DFT results

1. NbW (space group Cmmm): PBEsol density of states within about 0.2 eV of the Fermi level 0.611 states/eV per atom, mean Fermi velocity 7.639 10⁵ m/s
2. ordered Hf0.4Zr0.2Ti0.4N(0 1 0) surface (space group Imm2), film 8.8 angstroms in thickness: PBEsol density of states within about 0.2 eV of the Fermi level 0.461 states/eV per atom
3. ordered Zn0.5Cd0.5O(1 1 0) surface (space group P4/mmm), film 9.0 angstroms in thickness: PBEsol density of states within about 0.2 eV of the Fermi level 0.074 states/eV per atom
4. BrNb4P(1 1 0) surface (space group P4mm), film 4.8 angstroms in thickness: PBE (remark: doubtful) density of states within about 0.2 eV of the Fermi level 0.468 states/eV per atom
5. osbornite (NTi), (1 1 0) face, film 6.0 angstroms in thickness: PBEsol (remark: doubtful: the k-mesh, or the interpolation on it, may be too coarse) density of states within about 0.2 eV of the Fermi level 0.543 states/eV per atom
6. face-centered cubic Au(1 1 1) surface, film 14.1 angstroms in thickness: MS2 density of states within about 0.2 eV of the Fermi level 0.291 states/eV per atom
7. IrPd3 (space group P-3m1): LDA density of states within about 0.2 eV of the Fermi level 1.653 states/eV per atom, mean Fermi velocity 2.528 10⁵ m/s
8. TiSi2-type Ge2Ti(0 1 0) surface, film 10.8 angstroms in thickness: optB88-vdW density of states within about 0.2 eV of the Fermi level 0.523 states/eV per atom
9. TiNbC2 (space group R-3m), (11-20) surface, 9.3 Å film: PBE density of states within about 0.2 eV of the Fermi level 0.361 states/eV per atom
10. CoFe (space group Imma): LDA density of states within about 0.2 eV of the Fermi level 0.776 states/eV per atom, mean Fermi velocity 3.424 10⁵ m/s, spin polarisation near the Fermi level -59.99 %, largest spin moment on one atom 2.618 μB [experiment: Fe0.5Co0.5 (alloy): ordered moment 2.9 μB (for Fe, neutron diffraction)]
11. BaCa5(0 1 0) surface (space group C2/m), film 12.0 angstroms in thickness: r2SCAN density of states within about 0.2 eV of the Fermi level 1.334 states/eV per atom
12. AlI2Ti5 (space group I4/mmm), two-dimensional (2D) nanosheet, 2-layer: PBE+D3(BJ) density of states within about 0.2 eV of the Fermi level 1.015 states/eV per atom
13. AgAs2(0 0 1) surface (space group Pnnm), film 4.5 angstroms in thickness: PBE density of states within about 0.2 eV of the Fermi level 0.557 states/eV per atom
14. hcp Ag(11-20) surface, film 7.3 angstroms in thickness: WC (remark: doubtful) density of states within about 0.2 eV of the Fermi level 0.253 states/eV per atom
15. CsCuCl2Br (space group Cmcm), (100) surface, 14.5 Å film: r2SCAN+D3(BJ)-ATM density of states within about 0.2 eV of the Fermi level 0.384 states/eV per atom, spin polarisation near the Fermi level -99.01 %, largest spin moment on one atom 0.605 μB
16. O4RuTi(1 1 0) surface (space group I4_1md), film 9.3 angstroms in thickness: PBEsol density of states within about 0.2 eV of the Fermi level 0.595 states/eV per atom
17. Ag2Mg(0 0 1) surface (space group Immm), film 13.3 angstroms in thickness: PBE+SOC density of states within about 0.2 eV of the Fermi level 0.287 states/eV per atom
18. AsGaNi2(0 1 0) surface (space group Pmc2_1), film 17.4 angstroms in thickness: PBEsol (remark: doubtful) density of states within about 0.2 eV of the Fermi level 0.411 states/eV per atom
19. C3HfNbTa(11-20) surface (space group P3m1), film 8.0 angstroms in thickness: r2SCAN density of states within about 0.2 eV of the Fermi level 0.328 states/eV per atom
20. CuO(1 0 1) surface (space group P4_2/mmc), film 5.0 angstroms in thickness: r2SCAN+D3(BJ) density of states within about 0.2 eV of the Fermi level 0.580 states/eV per atom
21. NiSi2Ti, film, in (001) orientation,, with a thickness of about 10 Å, orientation given in the ordered crystal's own axes: PW91 density of states within about 0.2 eV of the Fermi level 0.660 states/eV per atom
22. AlMn2SbY2(0 1 0) surface (space group Amm2), film 7.9 angstroms in thickness: r2SCAN density of states within about 0.2 eV of the Fermi level 0.671 states/eV per atom, spin polarisation near the Fermi level -34.78 %, largest spin moment on one atom 3.684 μB
23. theta-Al2Cu (space group I4/mcm), (101) surface, 3.8 Å film: WC density of states within about 0.2 eV of the Fermi level 0.524 states/eV per atom
24. ZrRu2 (space group P63/mmc), (10-10) surface, 8.9 Å film: r2SCAN density of states within about 0.2 eV of the Fermi level 1.325 states/eV per atom
25. delta-H2Ti(1 1 0) surface (space group Fm-3m), film 7.7 angstroms in thickness: BLYP density of states within about 0.2 eV of the Fermi level 0.504 states/eV per atom
26. FeTe2, film, in (010) orientation,, roughly 9 Å in thickness, outermost Te sites occupied by Se: LDA density of states within about 0.2 eV of the Fermi level 0.879 states/eV per atom, spin polarisation near the Fermi level -28.32 %, largest spin moment on one atom 1.477 μB
27. Li3Al2 (space group R-3m): PBEsol density of states within about 0.2 eV of the Fermi level 0.196 states/eV per atom
28. L12 AlFe3(1 1 1) surface, film 6.2 angstroms in thickness: r2SCAN+rVV10 density of states within about 0.2 eV of the Fermi level 0.650 states/eV per atom, largest spin moment on one atom 2.707 μB
29. Fe3Ge, film, in (111) orientation,, with a thickness of about 8 Å: PBE density of states within about 0.2 eV of the Fermi level 0.666 states/eV per atom, spin polarisation near the Fermi level -53.38 %, largest spin moment on one atom 2.305 μB
30. B2 CoHf: PBEsol (remark: not the ground state; doubtful) density of states within about 0.2 eV of the Fermi level 0.880 states/eV per atom, spin polarisation near the Fermi level -2.31 %, largest spin moment on one atom 0.869 μB
31. AlB2-type B2Nb(11-20) surface, film 9.3 angstroms in thickness: WC (remark: doubtful) density of states within about 0.2 eV of the Fermi level 0.315 states/eV per atom
32. C4HfNb2V (space group R3m): PBE density of states within about 0.2 eV of the Fermi level 0.419 states/eV per atom